1. 2H-WSe2 (P63/mmc), -3.6% biaxial strain in the (0001) plane, other dimensions held: PBE+D3(BJ) min. optical phonon freq. at Γ (imag. as negative) 31.59 cm^-1
2. CdHgSSe (P3m1), +1.5% uniaxial strain along [11-20], other dimensions held: GGA-PBE min. optical phonon freq. at Γ (imag. as negative) 29.37 cm^-1
3. In2GaSb2As (Imm2): PET-OMAD-S (machine-learned potential) min. optical phonon freq. at Γ (imag. as negative) 37.10 cm^-1
4. fluorite-type PtSn2 (Fm-3m), under biaxial strain of -0.8% in the (001) plane: GGA-PBEsol min. optical phonon freq. at Γ (imag. as negative) 132.6 cm^-1
5. ordered Ta0.75Nb0.25C (Pm-3m), under biaxial strain of +1.6% in the (001) plane: GGA-PBE min. optical phonon freq. at Γ (imag. as negative) 135.4 cm^-1
6. Li3BIn (Pm-3m): MACE-MPA-0 (machine-learned potential) min. optical phonon freq. at Γ (imag. as negative) -123.0 cm^-1
7. FeCo2Sn3 (Cmmm): MACE-MPA-0 (machine-learned potential) min. optical phonon freq. at Γ (imag. as negative) 70.23 cm^-1
8. CrTaO4 (Cmmm), under biaxial strain of -1% in the (001) plane: MACE-MPA-0 (machine-learned potential) min. optical phonon freq. at Γ (imag. as negative) 66.17 cm^-1
9. IrCuNiAl3 (P4mm): PET-OMat-S (machine-learned potential) min. optical phonon freq. at Γ (imag. as negative) 99.36 cm^-1
10. In2AlPSb2 (P3m1): PET-OMAD-S (machine-learned potential) min. optical phonon freq. at Γ (imag. as negative) 37.29 cm^-1
11. ScBAl2N4 (P-42m): GGA-PBEsol min. optical phonon freq. at Γ (imag. as negative) 258.9 cm^-1, one-third of the trace of the high-frequency dielectric tensor 6.134, long-wavelength refractive index n∞ averaged over polarisation directions 2.477, optical birefringence (extraordinary minus ordinary) -0.071
12. ordered Si0.625Ge0.375 (P-43m), pressurized to 0.5 GPa: GFN1-xTB (tight binding) min. optical phonon freq. at Γ (imag. as negative) 77.43 cm^-1
13. ordered Ge0.5Si0.5O2 (P2), uniaxial strain ∥ [001]: -1.5%: GGA-PBEsol min. optical phonon freq. at Γ (imag. as negative) 62.46 cm^-1, one-third of the trace of the high-frequency dielectric tensor 2.832, long-wavelength refractive index n∞ averaged over polarisation directions 1.683
14. ordered In0.5Ga0.5S, isolated sheet, lattice fixed to that of InGaSe2: DFT-LDA min. optical phonon freq. at Γ (imag. as negative) 53.38 cm^-1
15. Pb3S2Se (P-3m1), +1.5% uniaxial strain along [0001], other dimensions held: SevenNet-0 (machine-learned potential) min. optical phonon freq. at Γ (imag. as negative) 30.12 cm^-1
16. SmLaRh2Ni2 (Imm2): PET-OMat-S (machine-learned potential) min. optical phonon freq. at Γ (imag. as negative) 83.72 cm^-1